Within rVV10, C18H10Cl2O2S2 in P-1 (at 3 GPa) (remark: doubtful) is found to have a hole effective mass mh* harmonically averaged over directions of 3.012 m_0.
wolframite-type MgWO4 in P2/c (-1.5% uniaxial strain along [010]) was studied in r²SCAN (remark: doubtful), where its hole effective mass mh* harmonically averaged over directions equals 2.382 m_0.
Cd₃Zn₄S₅Se₂ in No. 160 (same cell size and shape as Mg₃Zn₄S₅Se₂) was studied in GGA-PBEsol, where its hole effective mass mh* harmonically averaged over directions equals 0.416 m_0.
Rb₂MgCdF₆ in No. 225 ((001) plane strained biaxially by +2%, remaining dimensions unchanged) was studied in PBEsol+D3 (remark: doubtful), where its hole effective mass mh* harmonically averaged over directions equals 3.152 m_0.
Ca₂Sr₂SiGe in No. 115 was studied in HSE (remark: doubtful), where its hole effective mass mh* harmonically averaged over directions equals 0.641 m_0.
NaMgSb in P4/nmm (-1% uniaxial strain along [110]) was studied in GGA-PBEsol, where its hole effective mass mh* harmonically averaged over directions equals 0.385 m_0, its strain energy per atom equals 0.350 meV per atom and its applied uniaxial stress (σ > 0 for tension) equals -0.346 GPa.
Within r²SCAN, Cs2NaYbCl6 in Fm-3m (remark: doubtful) is found to have a hole effective mass mh* harmonically averaged over directions of 1.756 m_0.
Au2SiSe3 in Cmc21 (on the lattice of Ag2SiSe3) was studied in GGA-PBEsol, where its hole effective mass mh* harmonically averaged over directions equals 0.676 m_0.
Mg₂AlBiO₆ in No. 146 (+0.8% equibiaxial strain in (0001)) was studied in r²SCAN (remark: doubtful), where its hole effective mass mh* harmonically averaged over directions equals 2.189 m_0.
Cd₆Mg₂Se₅Te₃ in No. 156 was studied in GGA-PBEsol (remark: doubtful: the gap is so narrow that the bands may be inverted), where its hole effective mass mh* harmonically averaged over directions equals 0.205 m_0.
C₃H₇NO₂ in No. 2 (under an applied pressure of 2 GPa) was studied in rVV10 (remark: doubtful: two programs disagree under rVV10), where its hole effective mass mh* harmonically averaged over directions equals 3.743 m_0.
Within r²SCAN, Lu₂ScAlO₆ in No. 12 (ε_[010] = -3%, uniaxial) is found to have a hole effective mass mh* harmonically averaged over directions of 1.171 m_0, a strain energy per atom of 8.610 meV per atom and an applied uniaxial stress (σ > 0 for tension) of -8.418 GPa.
Na₂Pt₄SeS₅ in No. 8 was studied in r²SCAN (remark: doubtful: two programs disagree under PBEsol), where its hole effective mass mh* harmonically averaged over directions equals 0.962 m_0.
Within GGA-PBEsol, CaZnSSe in No. 160 is found to have a hole effective mass mh* harmonically averaged over directions of 0.507 m_0.
YScTl₂Se₄ in No. 10 was studied in WC, where its hole effective mass mh* harmonically averaged over directions equals 0.229 m_0.
CdAl₂O₄ in No. 74 was studied in LDA, where its hole effective mass mh* harmonically averaged over directions equals 1.083 m_0.
Within r²SCAN, MgAl₂GeO₆ in No. 148 is found to have a hole effective mass mh* harmonically averaged over directions of 2.225 m_0 and a median photon energy of the optical transitions of 13.11 eV.
C₃H₆CrN₂O₆ in No. 11 (-1.5% equibiaxial strain in (001)) was studied in SG4 (remark: doubtful), where its hole effective mass mh* harmonically averaged over directions equals 4.947 m_0.
AgCd₂AlSe₄ in No. 121 was studied in TASK (remark: doubtful), where its hole effective mass mh* harmonically averaged over directions equals 0.738 m_0.
YAuO₂ in No. 194 (ε_[112̄0] = -1.5%, uniaxial) was studied in SCAN, where its hole effective mass mh* harmonically averaged over directions equals 0.704 m_0, its strain energy per atom equals 1.647 meV per atom and its applied uniaxial stress (σ > 0 for tension) equals -2.096 GPa.
Within GGA-PBEsol, Cd7BeS6Se2 in P3m1 is found to have a hole effective mass mh* harmonically averaged over directions of 0.386 m_0.
C₈H₂Cl₄O₄ in No. 12 was studied in r2SCAN+D3(BJ) (remark: doubtful), where its hole effective mass mh* harmonically averaged over directions equals 6.079 m_0.
GeBi₂Te₄ in No. 166 (+2% equibiaxial strain in (101̄0)) was studied in TASK, where its hole effective mass mh* harmonically averaged over directions equals 0.342 m_0.
Within r²SCAN, Ba₃P₂O₂Se₆ in No. 164 (same cell size and shape as Ba₃P₂O₂S₆) (remark: doubtful) is found to have a hole effective mass mh* harmonically averaged over directions of 0.516 m_0.